Calculated properties

Compound & Space group & System & Functional & Remark & Enthalpy relative to the NiAs type structure [meV/atom] \\
\hline
delta3-molybdenum mononitride & - & P = 10 GPa, initial space group P63mc & PW91 & doubtful: it includes the strain energy of another functional's geometry & -10.67 \\
PbGe & P63mc & pressure: 4.5 GPa & DFT-LDA & doubtful: it includes the strain energy of another functional's geometry & 155.8 \\
manganese sulfide & Fm-3m & pressure: 2 GPa & MACE-MPA-0 (machine-learned potential) & - & 1.260 \\